| Compound | Symmetry | Theory | ⟨ε2^inter⟩ (800–2500 nm) |
|---|---|---|---|
| Cu4AgAu3 | I4/mmm | r2SCAN meta-GGA | 9.0 |
| Pd7In3 | C2/m | r2SCAN meta-GGA | 40 |
| BaPd2AuP | P4/nmm | r2SCAN meta-GGA | 22 |
| Ba3Au4Sb4 | Immm | r²SCAN+rVV10 | 19 |
| Hf5Pd9P7 | Amm2 | r2SCAN meta-GGA | 28 |
| MnRuZn2 | I4/mmm | r2SCAN meta-GGA | 20 |
| La3Pd7Ge4 | C2/m | r2SCAN meta-GGA | 35 |
| Li3Ba2MgBi4 | P-4m2 | r²SCAN+rVV10 | 0.72 |